{"formula": "HgMgPtSi", "sg": "#186", "case": "Zn_Hg, substitution level 1/8", "xc": "DFT-LDA", "N(E) within ~0.4 eV of EF [states/eV per atom]": 0.331}
{"formula": "Ag3Ni3Sn2", "sg": "#115", "xc": "GGA-PBE", "N(E) within ~0.4 eV of EF [states/eV per atom]": 0.542, "G_VRH [GPa]": 24.56, "E_VRH [GPa]": 68.83, "C11 [GPa]": 164.8, "C12 [GPa]": 72.31, "C13 [GPa]": 112.8}
{"formula": "Au3Cu3Sn5Bi", "sg": "P3m1", "xc": "WC", "N(E) within ~0.4 eV of EF [states/eV per atom]": 0.365}
{"formula": "CGe3Si3Sn", "sg": "#25", "case": "Sn_Si (q = 0) (next to 2 C), periodic cell with 32 atoms", "xc": "DFT-LDA", "N(E) within ~0.4 eV of EF [states/eV per atom]": 0.165}
{"formula": "CaNiZnP2", "sg": "I-4m2", "case": "Pt substituting for Ni, 1 in 5", "xc": "r²SCAN", "N(E) within ~0.4 eV of EF [states/eV per atom]": 0.361}
{"formula": "CaCuP", "sg": "#194", "case": "V_Ca (q = 0), periodic cell with 24 atoms", "xc": "LAK", "N(E) within ~0.4 eV of EF [states/eV per atom]": 0.189}
{"formula": "HfN3TiZr", "sg": "#156", "case": "F_N (site 4 of 6), F doping level: 5.56%", "xc": "GGA-PBE", "N(E) within ~0.4 eV of EF [states/eV per atom]": 0.355}
{"formula": "Ni4GeSi3", "sg": "Amm2", "case": "Al substituting for Si (6-fold site), 16.7% Al", "xc": "GGA-PBEsol", "N(E) within ~0.4 eV of EF [states/eV per atom]": 0.233}